First-principles data

## RhIrSe3 (#155)
r2SCAN+rVV10 results
mass density: 9.37 g/cm^3
decomposition energy ΔEd (compound minus competing phases): 32 meV atom⁻¹
energy of cohesion: 4.72 eV/atom

## BaCu3S3 (#194), no spin
r2SCAN+rVV10 results
mass density: 5.29 g/cm^3
energy of cohesion: 4.20 eV/atom
total DOS at the Fermi energy: 0.476 per eV per atom